Computed values

CaAuBi (Cmc21), neutral Ca vacancy, 24-atom cell | HSEsol (remark: doubtful: the average over energy may be far from the value at the Fermi level itself, and can even change the other way) | average DOS within approximately ±0.4 eV of the Fermi level 0.207 states/eV per atom
infinite-layer SrCuO2 (P4/mmm), Y substituting for Sr, 1 in 8 | GGA-PBEsol | average DOS within approximately ±0.4 eV of the Fermi level 0.172 states/eV per atom